Calculations on Y2PBr2 (space group P-3m1) with rev-vdW-DF2 yield a net moment of 0.0 μB/atom.